{"formula": "SbAt3", "sg": "R-3", "case": "atomically thin sheet, 2 layers thick", "xc": "optB88-vdW", "energy of cleavage [J/m2]": 0.26}
{"formula": "VPt4", "sg": "I4/m", "xc": "AM05", "remark": "doubtful: it includes the strain energy of another functional's geometry", "ΔE_f [eV atom⁻¹]": -0.37}
{"formula": "La4PdPS2", "sg": "P2/m", "xc": "HISS", "V/N [Å^3/atom]": 26.7}
{"formula": "Pb3GeO8", "sg": "P2", "xc": "MACE-MPA-0 (machine-learned potential)", "ΔE_f [eV atom⁻¹]": -1.15}